crystal	space group	functional	result	expt.
SrNiSb	Pnma	r²SCAN	crystal density 6.48 g/cc; formation energy ΔEcp relative to the most competing phases 138 meV atom⁻¹; atomization energy per atom 3.64 eV per atom; density of states at the Fermi energy 0.68 per eV per atom	-
PdGaO2	R-3m	GGA-PBE	crystal density 7.37 g/cc; formation energy ΔEcp relative to the most competing phases 35 meV atom⁻¹; atomization energy per atom 4.36 eV per atom; density of states at the Fermi energy 0.13 per eV per atom	-
Cr3Mn2ZnSi9	I4mm	r²SCAN	crystal density 5.59 g/cc; atomization energy per atom 4.23 eV per atom; density of states at the Fermi energy 0.069 per eV per atom	-
LiBiSe2	Fd-3m	r2SCAN+rVV10	crystal density 6.49 g/cc; formation energy ΔEcp relative to the most competing phases -20 meV atom⁻¹; atomization energy per atom 3.22 eV per atom	-
Cd(OH)Br	P63mc	r²SCAN	crystal density 5.29 g/cc; atomization energy per atom 3.03 eV per atom	-
CsSn2F5	Imm2	r2SCAN+rVV10	crystal density 4.98 g/cc; formation energy ΔEcp relative to the most competing phases 29 meV atom⁻¹; atomization energy per atom 4.13 eV per atom	-
KPb2Br5	I4/mcm	r2SCAN+rVV10	crystal density 5.75 g/cc; formation energy ΔEcp relative to the most competing phases -10 meV atom⁻¹; atomization energy per atom 3.12 eV per atom	KPb2Br5 (monoclinic, P21/c): density = 5.619 g/cm³
Eu3SiO5	P4/ncc	r²SCAN	crystal density 7.36 g/cc; formation energy ΔEcp relative to the most competing phases 23 meV atom⁻¹; atomization energy per atom 5.99 eV per atom	-
Li2BaBi2	P4/nmm	r2SCAN+rVV10	crystal density 6.79 g/cc; formation energy ΔEcp relative to the most competing phases -22 meV atom⁻¹; atomization energy per atom 2.95 eV per atom; density of states at the Fermi energy 0.39 per eV per atom	-
Nb4MoTe4	I4/m	r²SCAN	crystal density 7.56 g/cc; formation energy ΔEcp relative to the most competing phases 11 meV atom⁻¹; atomization energy per atom 4.95 eV per atom	-
CuTh3PO5	P3m1	r²SCAN	crystal density 9.08 g/cc; atomization energy per atom 7.18 eV per atom	-
CdBr2	P-3m1	r2SCAN+rVV10	crystal density 5.25 g/cc; formation energy ΔEcp relative to the most competing phases -110 meV atom⁻¹; atomization energy per atom 2.48 eV per atom	CdBr2 (R-3m): cohesive energy = 2.27 eV per atom; CdBr2 (hexagonal): density = 5.192 g/cm³
TbOs2SiC	Cmcm	r²SCAN	crystal density 12.68 g/cc; formation energy ΔEcp relative to the most competing phases -30 meV atom⁻¹; density of states at the Fermi energy 0.41 per eV per atom	-
Pb5Ti6O15(SeO3)2	R-3m	r²SCAN	crystal density 6.82 g/cc; formation energy ΔEcp relative to the most competing phases 87 meV atom⁻¹; atomization energy per atom 5.39 eV per atom	-
AcThP2	R-3m	r²SCAN	crystal density 7.73 g/cc; formation energy ΔEcp relative to the most competing phases 3 meV atom⁻¹; atomization energy per atom 5.80 eV per atom; density of states at the Fermi energy 0.38 per eV per atom	-
MoTcAl2Si2	P4mm	r²SCAN	crystal density 6.08 g/cc; atomization energy per atom 5.23 eV per atom; density of states at the Fermi energy 0.481 per eV per atom	-
wolframite InTaO4	P2/c	r2SCAN+rVV10	crystal density 8.30 g/cc; formation energy ΔEcp relative to the most competing phases -62 meV atom⁻¹; atomization energy per atom 6.41 eV per atom	-
K2AgInP2	Ibam	r2SCAN+rVV10	crystal density 3.73 g/cc; formation energy ΔEcp relative to the most competing phases 39 meV atom⁻¹; atomization energy per atom 2.88 eV per atom	-
Pb3Te2I2	R-3m	r2SCAN+rVV10	crystal density 7.12 g/cc; formation energy ΔEcp relative to the most competing phases 6 meV atom⁻¹; atomization energy per atom 3.05 eV per atom	-
Al2CF2	R3m	r2SCAN+D4	crystal density 2.92 g/cc	-
LaIr2	Fd-3m	r²SCAN	crystal density 15.22 g/cc; formation energy ΔEcp relative to the most competing phases -116 meV atom⁻¹; atomization energy per atom 6.84 eV per atom; density of states at the Fermi energy 0.31 per eV per atom	-
CaAgCd	Pnma	r²SCAN	crystal density 5.97 g/cc; formation energy ΔEcp relative to the most competing phases -13 meV atom⁻¹; atomization energy per atom 2.35 eV per atom; density of states at the Fermi energy 0.45 per eV per atom	-
RbKSiS3	C2/m	r2SCAN+rVV10	crystal density 2.49 g/cc; formation energy ΔEcp relative to the most competing phases -3 meV atom⁻¹; atomization energy per atom 3.94 eV per atom	-
KCaBi	P4/nmm	r²SCAN	crystal density 3.90 g/cc; formation energy ΔEcp relative to the most competing phases -76 meV atom⁻¹; atomization energy per atom 2.62 eV per atom	-